a-InGaZnO₄ (low density, 5.53 g/cc), O atom (bonded to 3 In and 1 Zn; 3.40 Å from the defect) at interstitial H (charge -1; as a hydroxyl; nearest metals Zn at 2.3 Å, In at 2.5 Å, In at 2.6 Å, In at 3.0 Å and Ga at 3.5 Å) by r2SCAN (remark: such values missed their lab check; a learned potential made the glass; metals trap two of the electrons, and in HSE06 such forms are almost never as stable as charge +1; includes a lasting rearrangement of the glass) → quadrupole coupling C_Q of ¹⁷O -2.43 MHz, field-gradient asymmetry η 0.54